When the neutral Vac_I defect in K2AuI in P21/m is calculated with r2SCAN+rVV10, the change in net magnetic moment per vacancy is 0.99 μB.
We ran r2SCAN+U on the (01-12) surface of Sr3MnTi2O9 in P-3m1 and found that its adsorption energy for CO bound to a cationic metal or metalloid centre is -0.37 eV.
We ran r2SCAN+rVV10 on ordered Mg0.2Zn0.8Se in I-4 and found that its compression modulus is 64 GPa.
We ran r2SCAN+rVV10 on ScZr2Si2 in P4/mbm and found that its ΔH_f is -0.9 eV per atom.
We ran r2SCAN on tungsten dinitride in P6422 and found that its density ρ is 5.65 g/cc, its energy above the lowest-energy combination of other phases is 173 meV per atom and its cohesive energy is 6.15 eV per atom. Experiment gives WN2 (hexagonal) a density of 7.7 g/cm³.
We ran r2SCAN+rVV10 on Pb3SnS4 in Pm-3m and found that its compression modulus is 61 GPa.
We ran HSE06+D3 on Ag2In2TeSe3 in C2 and found that its magnetization M is 0.0 μB/atom.
We ran r2SCAN on the P_i defect in UZrC2 in R-3m (remark: with one C atom pushed out of its site) and found that its volume occupied by a single inserted P atom is 17.5 Å3.
We ran HSE06 with spin-orbit coupling where it matters, at 300 K on bismuth orthoniobate in Pnna and found that its electron density-of-states effective mass (HSE06) is 2.28 m0.
When the Sc_Zr defect in polar orthorhombic zirconium oxide is calculated with r2SCAN, against HSE06's band edges, the donor depth below E_c is 4.56 eV, the acceptor level above the VBM is 0.94 eV and the ionization energy of the deepest defect level, measured from the nearer band edge is 0.94 eV.
We ran r2SCAN on Nb6Co7 mu phase and found that its compression modulus is 200 GPa.
When La2HfSe5 in Pnma is calculated with r2SCAN+rVV10, the atomic volume is 25 Å³ per atom.
We ran r2SCAN on ScRu2 in P63/mmc and found that its density ρ is 8.48 g/cc, its energy above the lowest-energy combination of other phases is -32 meV per atom, its cohesive energy is 5.94 eV per atom and its electronic DOS g(E_F) is 1.01 per eV per atom.
When the (10-12) surface of Sc3SnN2 in P63/mmc is calculated with r2SCAN, the surface energy σ is 1.5 J m-2.
When a neutral O vacancy in Co3Fe4(PO4)6 in P-1 is calculated with r2SCAN+U, the change in net magnetic moment per vacancy is 0.00 μB.
When Ho4In3 in I4/mmm is calculated with r2SCAN+rVV10, the weighted surface energy of the Wulff shape is 1.20 J m-2, the flatness of the crystal's equilibrium form is 1, the elongation of the Wulff shape is 1.01, the sphericity of the equilibrium crystal shape is 0.95 and the E_form (5 nm NP) is -0.281 eV per atom.
When MgSbO2Cl in P21/m is calculated with r2SCAN+U, scaled to measurement, the Mn²⁺ luminescence energy from r2SCAN+U is 1.87 eV.
When the (101) face of Ag3P2O7 in Imma is calculated with r2SCAN (remark: may be polar), the surface energy σ is 0.4 J m-2.
When the (100) face of In3PTe3 in Pmn21 is calculated with r2SCAN+rVV10, the semilocal EA is 4.61 eV and the depth of the valence band maximum below the vacuum level in semilocal DFT is 4.84 eV.
We ran r2SCAN on a dilute Mg solute in Nb4GaC2 in Cmcm and found that its E_sol(Mg) is 0.83 eV, its E_sol(Mg) at the solubility limit is 0.83 eV and its Mg-induced volume change per dopant atom is 1.2 Å3.
When HfSbH in P-6m2 is calculated with r2SCAN, the magnetization M is 0.0 μB/atom.
We ran the study of a defect (r2SCAN, against HSE06's band edges) on the Au_i defect in MgB9N in R-3m and found that its defect formation energy for a midgap Fermi level, minimized over the allowed atomic chemical potentials is 5.60 eV and its interstitial formation energy at mid-gap (elemental reference) is 5.60 eV.
We ran r2SCAN on Gd3BiO4Br4 in Amm2 and found that its compression modulus is 30 GPa.
We ran derived from HSE06, and from the study of doping limits (r2SCAN, against HSE06's band edges) on AgZnGaTe3 in Cm and found that its separation of the n-type and p-type Fermi-level pinning energies is 0.79 eV.